DFT results

PBE predicts that antimony phosphate (space group P2_1/m, No. 11) has a magnetic moment of 0.00 μB/atom.
r²SCAN predicts that VCo2Ga5 (space group P4_2/m, No. 84) has a magnetic moment of 0.00 μB/atom.
r²SCAN predicts that Na2CuCoF6 (space group P-1, No. 2) has a magnetic moment of 0.00 μB/atom.
HSE06 gives Cu2MgS2 (space group P-3m1) a magnetic moment of 0.00 μB/atom.
r²SCAN predicts that CaScPd6Ge (space group P2_1/m, No. 11) has a magnetic moment of 0.00 μB/atom.
r²SCAN predicts that Na2GeTeO6 (space group Fm-3m, No. 225) has a magnetic moment of 0.00 μB/atom.
r2SCAN+rVV10 gives B2 rubidium iodide a magnetic moment of 0.00 μB/atom.
r²SCAN gives Li2NdPt3In3 (space group Amm2, No. 38) (remark: 4f moments left out) a magnetic moment of 0.00 μB/atom.
r2SCAN+rVV10 predicts that EuZrSiO5 (space group C2/c, No. 15) (remark: the magnetic order is undecided) has a magnetic moment of 0.88 μB/atom.
r²SCAN predicts that CaAl2O4 (space group P2/m) has a magnetic moment of 0.00 μB/atom.
r²SCAN predicts that MgNi2O3 (space group I4/mmm, No. 139) has a magnetic moment of 0.00 μB/atom.
r2SCAN+rVV10 predicts that Rb2TaBr6 (space group I4/mmm) has a magnetic moment of 0.00 μB/atom.
r²SCAN gives Li2InPS4 (space group I-42m, No. 121) a magnetic moment of 0.00 μB/atom.
HSE06 predicts that KMgP (space group P4/nmm, No. 129) has a magnetic moment of 0.00 μB/atom.
r²SCAN predicts that U2AsN2 (space group I4/mmm, No. 139) has a magnetic moment of 0.60 μB/atom.
HSE06 gives fluorite-type mercuric fluoride a magnetic moment of 0.00 μB/atom.
r²SCAN gives Zr2Nb6C7 (space group Fm-3m, No. 225) a magnetic moment of 0.00 μB/atom.
r2SCAN+rVV10 gives C8P4S3 (space group Cm, No. 8) a magnetic moment of 0.00 μB/atom.
HSE06 gives orthorhombic barium fluoride a magnetic moment of 0.00 μB/atom.
r²SCAN gives ZrFe2H4 (space group I4_1/a, No. 88) a magnetic moment of 0.78 μB/atom.
r2SCAN+rVV10 gives Sr2GaOsO6 (space group R-3m, No. 166) a magnetic moment of 0.00 μB/atom.
r2SCAN+rVV10 gives Na2PdSe2 (space group Cmc21) a magnetic moment of 0.00 μB/atom.
r²SCAN gives CeRh3 (space group Pm-3m, No. 221) a magnetic moment of 0.00 μB/atom.
r2SCAN+U+rVV10 gives ordered WBr1.5Cl1.5 (space group Pmmn, No. 59) a magnetic moment of 0.00 μB/atom.